(101)-oriented α-cristobalite SiO2 with surface concentrations of 2.4 × 10¹⁴ OSi(CH3)3/cm² and 2.4 × 10¹⁴ OH/cm², surface C atom (bonded to 3 H, and to C of the adsorbate; 0.6 Å below the adsorbate-free surface's top heavy atom) beside reacted CO2 (turned into C2H3O2 (with CH3 from the slab, on Si)), surface coverage 0.61 nm⁻² by r2SCAN+rVV10 (remark: one of several forms of this termination; other products may be lower) → bond length C-H 1.09 Å, bond length C-C (to the adsorbate) 1.49 Å